First-principles data

- surface of dried amorphous SiO2, with exposed Si atoms under strain and 1.4 free OH per square nanometre, surface O atom (bonded to Si, and to Si of the adsorbate; 0.3 Å below the adsorbate-free surface's top heavy atom) beside reacted Si(OEt)4 (split into C6H15O3Si (on O) and C2H5O (on Si)), 0.69 nm⁻² coverage: r2SCAN+rVV10 (remark: one small patch, and a learned potential made the glass; the surface is metastable, as it has a lower form; other products may be lower) r(O-Si) 1.62 Å, length of the O-Si bond to the adsorbed species 1.64 Å